First-principles data

Q: What does HSE12s give for Ge7C in No. 6?
A: The volume is 19.7 Å³ per atom.